{"formula": "a-InGaZnO4 (low density, 5.53 g/cc)", "case": "Zn atom (bonded to 5 O; 3.89 Å from the defect) at an O vacancy (charge 0; the missing O was bonded to 2 In, 1 Ga and 1 Zn; nearest metals Zn at 1.5 Å, Ga at 1.6 Å, In at 2.3 Å, In at 2.6 Å and Zn at 3.8 Å)", "xc": "LAK on r²SCAN geometries", "remark": "such values missed their lab check; a learned potential made the glass", "⁶⁷Zn quadrupole coupling C_Q (eQV_zz/h) [MHz]": -19.6}
{"formula": "In-Ga-Zn oxide (amorphous, 1:1:4 metal atomic ratio)", "case": "Zn atom (bonded to 4 O; 3.68 Å from the defect) at an O vacancy holding two H (charge +2; as one H on metal and a hydroxyl; the missing O was bonded to 1 Ga and 2 Zn; nearest metals Ga at 1.8 Å, Zn at 1.9 Å, Zn at 2.9 Å, Ga at 3.3 Å and Zn at 3.4 Å)", "xc": "HSE06 on r²SCAN geometries", "remark": "such values missed their lab check; a learned potential made the glass", "⁶⁷Zn quadrupole coupling C_Q (eQV_zz/h) [MHz]": 13.8}